tetraphosphorus heptoxide (P4O7) in P1 was studied in DFT-HSE06, where its calculated bandgap equals 5.82 eV.

Within DFT-PBEsol, Sr4NiPd in Pmc21 is found to have a cell volume per atom of 34.5 A^3/atom.

Within DFT-PBE, Th2Pd2Se in I4/mmm is found to have a D_calc of 10.69 g cm⁻³, an energy relative to competing phases of -5 meV atom⁻¹, an energy of cohesion of 5.68 eV atom⁻¹ and a total density of states (TDOS) at EF of 0.42 per eV per atom.

Within r²SCAN+rVV10, BaSrSn in P4/nmm is found to have an electron effective mass m* of 0.14 mₑ.